DFT results

Q: What does r²SCAN give for Pd₅InTe in No. 123?
A: The resistivity at 300 K of a square wire 8 nm wide in r2SCAN is 42.2 μΩ cm.